Computed values

When RaRhCuH6 (Cmcm) is calculated with r²SCAN, the density is 6.22 g/cm³, the energy above competing phases is 19 meV/atom and the cohesive energy is 3.09 eV/atom.